DFT results

| crystal | functional | remark | 0 K thermochemical threshold energy [eV] |
|---|---|---|---|
| gas-phase negative-ion formation process PdS + e⁻ → S + Pd⁻ | B2GP-PLYP-D3(BJ)//ωB97X-D3(BJ) | not checked against measurements | 2.27 |